First-principles data

When Ca1 Cu4 Pt1 (space group P-6m2, hexagonal) is calculated with GGA-PBEsol, the E_form is -0.28 eV atom⁻¹.

We ran PET-OMAD-S (machine-learned potential) on Ge3 Pd4 Si1 (space group R3, rhombohedral) and found that its E_form is -0.43 eV atom⁻¹.

When AlIn3N2As2 (space group P3m1) is calculated with GGA-PBE, the E_form is 0.09 eV atom⁻¹.

When δ2-molybdenum mononitride is calculated with GGA-PBEsol, the E_form is -0.36 eV atom⁻¹. Experimentally, MoN (phase not stated) has a formation enthalpy of -70 kJ/mol.

When Cd2 Mg2 S2 Se1 Te1 (space group Pm, monoclinic) is calculated with PET-MAD-S 1.6+D3(BJ) (machine-learned potential), the E_form is -1.09 eV atom⁻¹.

When In1 N5 Sc4 (space group I4/mmm, tetragonal) is calculated with r2SCAN+D3(BJ)-ATM, the E_form is -1.78 eV atom⁻¹.

When La3In4Ge (space group I4/mcm) is calculated with optB88-vdW, the E_form is -0.61 eV atom⁻¹.

When Mg1 S3 Te3 Zn5 (space group P31m, trigonal) is calculated with r2SCAN+rVV10+SOC (remark: doubtful: it includes the strain energy of another functional's geometry), the E_form is -0.75 eV atom⁻¹.

We ran LDA on Fe4AlGeO8 (space group F-43m) (remark: doubtful: it includes the strain energy of another functional's geometry) and found that its E_form is -1.76 eV atom⁻¹.

We ran GGA-PBEsol on B8 N5 P3 (space group Cm, monoclinic) and found that its E_form is -0.54 eV atom⁻¹.

When O12 Si3 Sn1 Ti2 (space group P1, triclinic) is calculated with GGA-PBEsol, the E_form is -2.65 eV atom⁻¹.

When α-Al2S3 (space group P61) is calculated with MACE-MPA-0 (machine-learned potential), the E_form is -1.07 eV atom⁻¹. Experiment gives Al2S3 (P61) a formation enthalpy of -172.9 kcal/mol (298 K, combustion microbomb calorimetry).